Crystal, Space group, System, measured, Theory, Remark, Result
zinc(II) selenide, -, "(110) surface slab, roughly 12 angstroms thick", -, HSE06@PBE, -, computed Eg (direct) 2.740 eV
zinc metasilicate, "C2/m, no. 12", -, ZnSiO3 (phase not stated): formation enthalpy -1260 kJ/mol (298 K), MACE-MPA-0 (machine-learned potential), doubtful: it relaxed to a cell whose proportions differ from the given one's by over 8%, heat of formation -2.33 eV/atom
ordered In0.25Ga0.25Al0.5P0.75As0.25, "Cm, no. 8", -, -, r2SCAN, -, harmonic mean of the directional hole effective masses 0.253 m₀; maximum zone-centre vibrational frequency of the computational cell 419.7 cm⁻¹
Zn2CuNi, "Pmmm, no. 47", biaxial ε∥ = -2.4% on (010) ≡ {001}_tet, -, PBE, -, density of states within about 0.4 eV of the Fermi energy 0.389 states/eV per atom
L11 AgPt, "R-3m, no. 166", "(10-10) surface, 6.5 Å thick film", -, PBE, -, WF 4.99 eV
nevskite (bismuth monoselenide), -, "Te_Se (site 1 of 3), 1 in every 18 substituted", -, PET-OMat-S+D3(BJ) (machine-learned potential), -, substitutional energy 0.29 eV
ordered Zr1.5Ti0.5N, "Amm2, no. 38", "(0 1 0) surface, 15.4 Å thick film", -, LDA, doubtful: it includes the strain energy of another functional's geometry, surface energy σ 2.51 J m⁻²
InSc2YN4, "I4/mmm, no. 139", "(1 0 0) surface, 4.6 Å thick film", -, PBEsol, -, VBM depth below vacuum 3.54 eV
rock-salt hafnium monocarbide, "Fm-3m, no. 225", "(0 0 1) surface, 11.6 Å thick film", HfC (Fm-3m): work function 3.3 eV (approximate value), PBEsol, -, WF 4.27 eV
monoclinic InSe, C2/m, "sheet, 1 layer", bulk InSe (layered): smallest direct gap 1.42 eV (optical), LDA (VWN), -, computed Eg (direct) 1.865 eV
InVC2, P63mc, "(10-10) surface, 14.8 Å film", -, PET-OMat-S (machine-learned potential), -, surface energy σ 1.39 J m⁻²
β-Si3N4, P63/m, "C substituting for N (site 2 of 2), 1 in 16", -, LDA, -, total spin magnetic moment of the cell 1 μ_B; max. atomic spin moment ms 0.704 μ_B